DFT results

## low-density amorphous InGaZnO₄ (5.53 g/cm³) with one O atom replaced by N, O site originally coordinated by Ga (1.90 Å), two Zn (2.02 and 2.12 Å) and In (2.11 Å)
DFT-HSE06 results
remark: a learned potential made the glass; not checked against measurements, and a related check on crystals missed; a single hole may be bound too weakly; one site in one model
effective correlation energy U_eff: -0.70 eV

## hexagonal Ru (#194), adsorbed atomic O on the (0001) surface, unreconstructed vicinal (011̄9) surface, close-packed B steps (triangular microfacet) alternating with A steps, mean terrace width 10.5 Å, O adsorbed in an fcc hollow site at the terrace center, bound to 3 terrace Ru atoms, one O per 8.1 Å of step length
DFT-PBEsol results
height relative to the unrelaxed terrace: 1.34 Å
closest O-Ru contact: 2.01 Å

## RuI₃_ads → RuI₂_ads + I_ads step on the Ru/Si-terminated surface of CsCl-type RuSi(110)
harmonic transition-state theory on r²SCAN+rVV10//rev-vdW-DF2 results
remark: the same calculation in rev-vdW-DF2 missed its lab check on barriers
decadic logarithm of the forward rate coefficient in s⁻¹ at 200 °C: 10.5
decadic logarithm of the forward rate coefficient in s⁻¹ at 300 °C: 10.8
decadic logarithm of the forward rate coefficient in s⁻¹ at 400 °C: 11.0
log10 of the reverse reaction rate per site in s⁻¹ at unit coverages and 300 °C: 10.4

## MoO₂Br₂(ads) on Mo(111)
RPBE//rev-vdW-DF2 results
remark: the same calculation in rev-vdW-DF2 missed its lab check
E_ads (negative if bound): -4.53 eV
ΔEf [Mo(s), HBr(g), H₂O(g), H₂(g) reference]: -5.40 eV

## gas-phase dissociative ionization e⁻ + Mo(C4H6)(CO)2 → Mo(CO)2⁺ + 1,3-C4H6 + 2 e⁻, ligand: butadiene
ωB97M-V//ωB97X-D3(BJ) results
remark: not checked against measurements; far from the other functionals
0 K thermochemical threshold energy: 9.59 eV

## substitutional Cl on the S site in freestanding 1T-SnS₂ monolayer
rev-vdW-DF2 results
remark: a shallow level, mostly set by the cell's size; depends on the cell's size; such values missed their lab check
(+1/0) defect level above the top of the valence band: 1.10 eV
(+1/0) defect level below the bottom of the conduction band: 0.38 eV
ε(+1/0) vs. vacuum: -5.85 eV

## methylated amorphous SiO₂ with 2.8 × 10¹⁴ Si-CH₃/cm² and 1.4 × 10¹⁴ OH/cm² (SiOCH model), reaction O-H* + GeCl4 → O-GeCl3* + HCl, A = 1.45 nm² per cell
ωB97M-V//r²SCAN+rVV10 with a CCSD(T) cluster correction results
remark: r2SCAN+rVV10 missed its lab check on barriers; one patch of a glass that a learned potential made; the slab may have a lower form
apparent activation energy relative to the separated reactants: 0.75 eV

## gas-phase dissociative electron attachment e⁻ + SiMe3(NEt2) → SiMe3⁻ + NEt2
CCSD(T)//ωB97X-D3(BJ) results
remark: not checked against measurements
0 K thermochemical threshold energy: 3.19 eV

## β-Si₃N₄(0001) covered with NH₂ (6.0 nm⁻²) and NH (6.0 nm⁻²), band of the symmetric N-H stretch of hydrogen-bonded NH2 bonded to two Si (one mode per cell) at the reacting site after the step N-MoF5* + NH3 → N-MoF4(NH2)* + HF (earlier: MoF6 binds at N-H and loses F as HF; one surface proton had also moved), in-plane cell area of 1.5 nm²
DFT-PBEsol results
remark: not checked against measurements; the product may have lower forms
IR intensity per cell with the field normal to the surface: 8.9 km/mol

## tetragonal TiAlN₂ (#141), H trapped at a vacancy of Al, H-N coordination number 1, one Ti leaves its site to form the antisite Ti_Al
r²SCAN+rVV10 on rescaled r²SCAN geometries results
remark: not checked against measurements; the lone vacancy reconstructs, with one Ti atom moved from its own site to a site of Al
binding energy of interstitial hydrogen to the vacancy excluding ZPE (positive for attraction): 2.17 eV
Eb(H–vacancy) for interstitial H (positive = bound, incl. r²SCAN ZPE): 2.15 eV

## gas-phase reaction Mg(NEtMe)2 + NH3 → Mg(NH2)(NEtMe) + HNEtMe
transition-state theory on ωB97M(2)//PBE0-D3(BJ) results
remark: not checked against measurements; the saddle lies below the separated products; the reactants first form a complex; the barrier from the reactants' complex may be much higher
common logarithm of the pseudo-unimolecular rate constant in s⁻¹ at 300 °C with the co-reactant at 100 Pa: 6.7
common logarithm of the pseudo-unimolecular rate constant in s⁻¹ at 400 °C with the co-reactant at 100 Pa: 6.1

## 4H-SiC, B–vacancy complex (BSi–VC), 4H, charge state 0, S = 1/2, hexagonal C and quasi-cubic Si sites, approximately Cs symmetry
r²SCAN on HSE06 geometries results
total net spin on boron atoms: 0.00 electrons
total net spin on carbon atoms: 0.26 electrons
total net spin on silicon atoms: 0.74 electrons